DFT results

Within r²SCAN+U shifted to the HSE06 gap, kagome-staircase nickel orthovanadate is found to have a refractive index at long wavelengths of 2.23, an electronic permittivity of 4.97, a refractive index at 589 nm of 2.32, a birefringence at long wavelengths of 0.035, a birefringence at 589 nm of 0.032 and a Abbe number of 19.